{"compound": "monoclinic Sr2ZrRuO6", "space_group": "#12", "method": "SevenNet-0 (machine-learned potential)", "V/N [Å³/atom]": 13.5}
{"compound": "hexagonal ZrMoN2", "space_group": "#187", "system": "ε_biax = +2% in the (10-10) plane", "method": "DFT-PBE", "remark": "doubtful", "average Fermi velocity [10⁵ m/s]": 2.463}
{"compound": "gallium mononitride", "lab value": "Debye temperature = 600 K (wurtzite)", "method": "DFT-PBE", "Debye temperature (elastic) [K]": 609.8}
{"compound": "eskolaite (chromium sesquioxide)", "system": "ε_biax = -3% in the (0001) plane", "lab value": "unstrained Cr2O3 (eskolaite, R-3c): band gap = 3.5 eV", "method": "r2SCAN0", "calculated energy band gap [eV]": 5.78}
{"compound": "cubic rubidium germanium triiodide", "method": "DFT-PBEsol", "E_f [eV per atom]": -0.95}
{"compound": "orthorhombic VWSi4", "space_group": "#65", "system": "uniaxial strain ∥ [100]: -1%", "method": "DFT-PBEsol", "mean density of states in a window of roughly ±0.2 eV centred on E_F [states/eV per atom]": 0.323, "strain energy per atom [meV per atom]": 1.858, "stress along the uniaxial loading direction (positive for tension) [GPa]": -4.518}
{"compound": "CsCl-type HfRu", "method": "DFT-PBEsol", "mean density of states in a window of roughly ±0.2 eV centred on E_F [states/eV per atom]": 0.232, "average Fermi velocity [10⁵ m/s]": 7.083, "modulus of rigidity (Hill average) [GPa]": 103.5, "aggregate Young's modulus Y (VRH) [GPa]": 267.3, "stiffness matrix element C11 [GPa]": 400.6, "stiffness matrix element C12 [GPa]": 119.2}
{"compound": "3C-carborundum", "system": "ε_biax = +1.5% in the (110) plane", "lab value": "unstrained SiC (3C, F-43m): band gap = 2.2 eV (298 K)", "method": "GW (G0W0 from PBE)", "calculated energy band gap [eV]": 1.99}
{"compound": "MgSnO2", "space_group": "P4/nmm", "system": "on the lattice of CdSnO2", "method": "DFT-PBE", "calculated energy band gap [eV]": 1.18}
{"compound": "antifluorite dilithium telluride", "system": "external pressure of 2 GPa", "method": "PW91", "hole effective mass (harmonic mean over directions) [m_e]": 0.450}
{"compound": "HfSnS4", "space_group": "P-3m1", "system": "-1.6% uniaxial strain along [11-20]", "method": "rev-vdW-DF2", "remark": "doubtful", "m_e* [m_e]": 0.44}
{"compound": "cubic LiCdF3", "space_group": "#221", "method": "BLYP", "remark": "doubtful", "hole effective mass (harmonic mean over directions) [m_e]": 1.082}